AuCa4Zn [P4/mmm], (110) slab, 10.3 Å film by HSE06 (remark: doubtful) -> electronic DOS in a window of about ±0.2 eV centered on the Fermi energy 0.775 states/eV per atom
Al5CuY3 [P-62m] by LDA -> electronic DOS in a window of about ±0.2 eV centered on the Fermi energy 0.432 states/eV per atom
C3Cr2Ta2 [C2/m] by HSE06 -> electronic DOS in a window of about ±0.2 eV centered on the Fermi energy 0.329 states/eV per atom
Ti3Cu2Al4 [C2/m], (010) surface, 6.4 Å film by PBEsol -> electronic DOS in a window of about ±0.2 eV centered on the Fermi energy 0.910 states/eV per atom